reaction Si2Cl6* → 2 SiCl3* on Ni-terminated δ-Ni2Si(100) (axes b < a < c) precovered with 3.8 CO per nm², 1.05 nm² cell by rev-vdW-DF2 (remark: the layer rearranges into a higher form than its reference, and a lower one may exist; DFT didn't follow the whole path) -> stretched Si–Si distance of the dissociating bond in the transition state 3.50 Å, magnitude of the imaginary frequency at the transition state in the rigid-slab approximation 86 cm^-1, net Bader charge of the adsorbate at the transition state -0.85 e, ZPE(TS) − ZPE(reactant state) -0.06 eV
the reaction Si2H6* → 2 SiH3* on Si-terminated Mo3Si(110) precovered with 3.7 N(CH3)2 per nm², 1.35 nm² cell by rev-vdW-DF2 (remark: the layer rearranges into a higher form than its reference, and a lower one may exist; the search may have missed a lower arrangement of the layer) -> stretched Si–Si distance of the dissociating bond in the transition state 3.35 Å, magnitude of the imaginary frequency at the transition state in the rigid-slab approximation 6 cm^-1, net Bader charge of the adsorbate at the transition state -0.50 e, ZPE(TS) − ZPE(reactant state) -0.03 eV
the reaction Si2Cl6* → 2 SiCl3* on Ni/Si-terminated NiSi(010) (axes b < a < c) by rev-vdW-DF2 (remark: a lower path, on which other bonds change too, may exist; DFT didn't follow the whole path) -> stretched Si–Si distance of the dissociating bond in the transition state 2.36 Å, magnitude of the imaginary frequency at the transition state in the rigid-slab approximation 76 cm^-1, net Bader charge of the adsorbate at the transition state -0.28 e, ZPE(TS) − ZPE(reactant state) -0.02 eV